First-principles data

crystal	space group	case	functional	remark	result
the gas-phase dissociation ZnCl2(NMe3) → ZnCl(NMe3) + Cl	-	-	PBE0-D3(BJ)//ωB97X-D3(BJ)	not checked against measurements	BDE at 0 K 4.61 eV
moly disilicide	#139	-	RPBE + defect scattering theory	not checked against measurements; only the initial slope, as a whole at.% may add far less	dilute-limit residual resistivity increase per at.% of excess Si, off-stoichiometry accommodated by vacancies on the Mo sublattice 130 μΩ·cm
fluorinated wurtzite ZnO(10-10), with 11.9 F per nm²	-	band of the antisymmetric Zn-F stretch of F bonded to two Zn (mixed with the skeletal bend at Zn bonded to two F and two O; skeletal bend at Zn bonded to four F and O; the higher in wavenumber of 2 such; 8 modes per cell), 1.3 nm² cell	PBEsol	not checked against measurements; rough, from few k-points	IR band intensity per simulation cell (sum over both field directions parallel to the surface) 1800 km/mol
HfZrO4	Cmmm	C on O's site, on the 4g site with 1 Hf + 2 Zr neighbours at a mean 2.10 Å	G₀W₀@r²SCAN + r²SCAN relaxation energies	the host's gap may be too narrow; not converged with the cell's size; not checked against measurements	(+3/+4) transition level above the valence band 2.94 eV; (-2/-1) double acceptor level above the valence band 3.19 eV
gas-phase dissociative electron attachment e⁻ + VO(OMe) → V(OMe) + O⁻	-	-	PBE0-D3(BJ)//ωB97X-D3(BJ)	not checked against measurements	0 K thermochemical threshold energy 4.81 eV
buckled-dimer p(2×2) phase of the pristine Ge(100) surface	-	etch step COF2(g) → COF (on 1 Ge) + F (on 1 Ge) (COF2 breaking its C-F bond), cell area 1.28 nm²	HSE06-D3(BJ)//r²SCAN+rVV10	its k-points omit Γ, so the gap may be too wide	calculated electronic band gap of the thin slab prior to the step, with surface states included 0.75 eV; vacuum-aligned HOMO level of the starting slab -5.08 eV; lowest unoccupied level of the slab relative to the vacuum level before reaction -4.33 eV; calculated band gap of the thin slab at the transition state, including surface states 1.01 eV; calculated HOMO–LUMO gap of the thin slab with the reaction products adsorbed, including surface states 0.93 eV
gaseous SnBrI2	-	name: bromodiiodotin	ωB97X-D3(BJ)	-	zero-point vibrational energy (ZPVE) 0.055 eV
w-CoO(0001) with a bridging OH density of 5.7 × 10¹⁴ cm⁻² (Co native oxide model)	-	reaction C5H7O2* + H* → Hacac at a full inhibitor layer of acetylacetone (enol) (bound by Hacac + OH* → C5H7O2* + H2O; 2.8 per nm²), surface cell area 1.40 nm²	r²SCAN+rVV10	-	H–O separation at the saddle point for the bond that forms 0.99 angstrom; dTS(O–H) of the bond cleaved in the reaction 2.15 angstrom; smallest of the 3 scissile oxygen–cobalt bond distances at the transition state 1.98 angstrom; longest of the 3 scissile O–Co bond lengths in the TS geometry 4.17 angstrom; lower bound on the imaginary frequency of the transition state 106 cm⁻¹; ZPVE contribution to the activation energy 0.01 eV
Cu(100) (clean surface)	-	ordered monolayer of the phosphonic acid C11H25O3P (R-PO(OH)2 → RPO3H* + ½ H2, R = undecyl)	BEEF-vdW on rev-vdW-DF2 geometries	not checked against measurements; a small difference, which magnifies errors; at one density or more, a proton has passed between the heads, so the equation gives their average form	energy change per molecule added on taking the packing density from 4.51 to 5.26 per nm² (negative if energy is released) -1.0 eV
(101) surface of α-cristobalite SiO2 with 4.9 Q³ silanols/nm²	-	band of the Hf-O stretch of OH bonded to Hf (the lower in wavenumber of 2 such; one mode per cell) at the reacting site after the step Hf-O-H* + SiCl4 → Hf-O-SiCl3* + HCl (earlier: HfCl4 binds at O-H and loses Cl as HCl, then H2O replaces the grafted group's Cl with OH, releasing HCl (three times)), 1.6 nm² surface cell	r²SCAN+rVV10	such values missed their lab check in r2SCAN+rVV10; the product may have lower forms	ν̃_harm 564 cm⁻¹; harmonic wavenumber ν̃ of the deuterated analogue (D instead of H) 538 cm⁻¹
monoclinic zirconium(IV) oxide	#14	Si incorporated on the Zr sublattice, charge -1, spin 1/2, about C1 symmetry, nucleus: Zr with 7 O at 2.04 to 2.28 Å, 3.46 Å from the atom with the most spin	PBEsol on HSE06 geometries	the isotropic part lacks core polarization	axial hyperfine parameter b of ⁹¹Zr (defined by A∥ = a + 2b) -1.27 MHz
nitrogen incorporated in place of oxygen in an amorphous In-Zn-O network (In-to-Zn ratio of 1 to 3)	-	original O-site coordination: 1 Zn + 3 In at 2.02, 2.11, 2.11 and 2.45 Å, respectively	HSE06 (relaxed in HSE06)	a learned potential made the glass; not checked against measurements, and a related check on crystals missed; one site in one model	(0/+1) donor level below the conduction band 0.65 eV; (-1/0) acceptor level below the conduction band 0.43 eV; (-1/+1) transition level above the valence band 1.58 eV; (0/+1) donor level above the valence band 1.48 eV; (-1/0) acceptor level above the valence band 1.69 eV
titanium trialuminide	#139	vacancy-mediated Al self-diffusion, self-diffusion, chemical potential range limited by elemental solids or spontaneous vacancy formation, neighboring compounds on the phase diagram disregarded	PBEsol on r²SCAN geometries	the same calculation in r2SCAN missed its lab check; an upper bound; diffusion in real samples may be far faster	activation energy for diffusion including vacancy formation in the titanium-rich limit 2.75 eV; activation energy for diffusion including vacancy formation in the aluminum-rich limit 3.29 eV
gaseous WFCl2⁻	-	quintet, anion of: dichlorofluorotungsten	r²SCAN-D4//ωB97X-D3(BJ)	the singlet is spin-contaminated, so the true gap may differ much; a ground state's spin is unsure	E(singlet) − E(quintet) 0.40 eV
reaction Ir(acac)3(g) + 3/2 SiH4(g) → Ir(s) + 3/2 SiH3OC(CH3)(CHC(CH3)(O))(g) + 3/2 Hacac(g)	-	Hacac: acetylacetone (enol), acac: acetylacetonate	ωB97M(2) with measured sublimation enthalpies	the same calculation in ωB97M-V missed its lab check	298 K reaction enthalpy -0.77 eV
wurtzite Al0.67Sc0.33N containing 8.33 at.% gallium relative to total cations	-	(0001) layer under equibiaxial strain of 0%, one Al28Sc16Ga4N48 special quasi-random cell, domain-wall-free polarity inversion through the h-BN-like layered structure	r²SCAN	the same calculation in r2SCAN+rVV10 missed its lab check; real films switch at far lower fields	intrinsic coercive field from max. dE/dP along the path, forward switching 23.1 MV/cm; backward-switching intrinsic Ec, from the steepest gradient of the energy–polarization path 23.3 MV/cm